Computed values

Q: What does r²SCAN+rVV10 shifted to the HSE06 gap give for C5H6N2O4 [C2/c, #15]?
A: The long-wavelength index of refraction is 1.71, the ion-clamped dielectric constant is 2.92, the n at 589 nm is 1.74, the Δn (long-wavelength limit) is 0.167, the 589 nm birefringence is 0.183 and the constringence is 31.

Task: estimate the r²SCAN+rVV10 shifted to the HSE06 gap result for AgSeO3 [P-1].
Answer: RI at 589 nm (vibration direction 20° from a) 2.74, n (λ = 589 nm, E at 40° to c) 4.75 and real part of the refractive index at 589 nm with the electric field 26° off the b axis 7.84

Task: estimate the r²SCAN+rVV10 result for Cs3Dy2YS6 [C2/m, #12].
Answer: m*h,b 0.71 m_e, hole effective mass along [100] 0.71 m_e and hole effective mass perpendicular to the ab plane 4.8 m_e

Task: estimate the r²SCAN+U result for CoTaWO6 [P42nm, #102].
Answer: conduction-band density-of-states effective mass 7.8 m_e, Nc at 300 K 5.5e+20 per cm³, energy separation to the next conduction band of the same spin 0.00 eV, effective mass of holes 7.4 m_e, density of states effective mass of holes 14 m_e and Nv at 300 K 1.3e+21 per cm³

Task: estimate the r2SCAN meta-GGA result for CsNaPtH6 [P312, #149].
Answer: mean atomic volume 17.0 Å³ per atom

Task: estimate the r2SCAN meta-GGA result for B2 VMn.
Answer: total magnetic moment per atom 0.10 μB per atom

Task: estimate the r²SCAN+U result for PbNi(SeO3)2 [Cmc21, #36].
Answer: valence-band separation Ev1 − Ev2 within the VBM spin channel 0.00 eV

Q: What does r2SCAN meta-GGA give for HfNb2Co9 [R-3m, #166]?
A: The average net Bader charge per Hf atom is 1.68 e, the average net Bader charge per Nb atom is 0.96 e and the average net Bader charge per Co atom is -0.40 e.

Task: estimate the r²SCAN+rVV10 result for CeAg3I8 [R-3m].
Answer: absolute value of the spin moment μS at the I site (SOC included) 0.04 Bohr magnetons and net μ_spin (SOC) 0.55 μB per formula unit

Task: estimate the r2SCAN meta-GGA result for YbPtSi [Pnma].
Answer: product of resistivity and electron mean free path along the least favourable axis 30.0 ×10⁻¹⁶ Ω m²

Task: estimate the r²SCAN+rVV10 result for CsK3I4 [P2/c, #13].
Answer: calculated spin-orbit-corrected direct band-gap energy 4.17 eV

Q: What does r2SCAN meta-GGA give for IrPtZn6 [Pmm2, #25]?
A: The shear modulus G is 48.7 GPa, the Young's modulus is 131 GPa, the transverse contraction ratio is 0.35, the crystal density is 11.7 g/cm^3, the incompressibility K is 144 GPa and the AU is 0.43.

Q: What does HSE06 hybrid DFT give for CaTaWO6 [P42nm]?
A: The calculated Eg is 1.45 eV.

Q: What does r2SCAN meta-GGA give for Eu2LuS3 [P-3m1, #164]?
A: The product of resistivity and electron mean free path along the least favourable axis is 57.9 ×10⁻¹⁶ Ω m².

Q: What does r²SCAN+rVV10 give for LaMg3As3 [P63/mmc, #194]?
A: The conduction-band density-of-states effective mass is 1.4 m_e, the Nc at 300 K is 4e+19 per cm³, the energy distance from the lowest conduction band to the next is 0.00 eV, the effective mass of holes is 1.3 m_e, the density of states effective mass of holes is 2.1 m_e and the Nv at 300 K is 7.4e+19 per cm³.

Q: What does HSE06 hybrid DFT give for Na2FeRuO6 [P21/c, #14]?
A: The calculated Eg is 0.00 eV.